| compound | theory | remark | reaction energy (each species adsorbed separately) [eV] |
|---|---|---|---|
| the reaction RuH2(PF3)* → RuH2* + PF3* on Ru(0001) | rev-vdW-DF2 | this method puts whole depositions too far uphill | -0.40 |
| loss of one H atom from adsorbed BHI to the Mo(321) surface, leaving BI* and H* | rev-vdW-DF2 | not checked against measurements | -0.07 |